Simulation summary

Calculations on interstitial hydrogen near the SiO2-on-Si0.5Ge0.5(001) interface, Si0.5Ge0.5 strained to Si (8.4 Å into the Si0.5Ge0.5 from interface 1, bonded to 1 Ge + 1 Si at charge +1, bonded to 1 Si at charge -1) with HSE06 (remark: one site in one model; one charge is only metastable; this method missed its lab check) yield a (0/-1) charge transition level above the VBM of Si0.5Ge0.5 of -0.05 eV, an Ec − E(0/-1), Si0.5Ge0.5 of 0.79 eV, a (0/-1) charge transition level above the a-SiO2 VBM of 3.91 eV and a trap depth below the conduction band of amorphous SiO2, 0/-1 transition of 3.56 eV. Calculations on V_Si near the interface of a pseudomorphic Si0.5Ge0.5 epilayer on Si(001) (0.7 Å into the Si from interface 1, at a site bonded to 1 Ge + 3 Si) with HSE06 (remark: one site in one model; one charge is only metastable; a nearby site is lower; a lower state of another sort isn't counted; this method missed its lab check) yield a (+1/0) charge transition level above the VBM of Si0.5Ge0.5 of -0.31 eV, an Ec − E(+1/0), Si0.5Ge0.5 of 1.04 eV, a (+1/0) charge transition level above the Si VBM of 0.21 eV and a depth of the (+1/0) transition level below the Si conduction band edge of 0.92 eV. With HISS, we obtain for the H interstitial near the interface between HfO2/SiO2 and Si0.5Ge0.5(001) strained to Si (0.3 Å into the Si0.5Ge0.5 from interface 1, the upper (001) face of Si0.5Ge0.5 against SiO2, bonded to 1 Ge + 1 Si at charge +1, bonded to 1 Si at charge -1) (remark: one site in one model; the same calculation in HSE06 missed its lab check) a (+1/-1) charge transition level above the VBM of Si0.5Ge0.5 of 0.50 eV.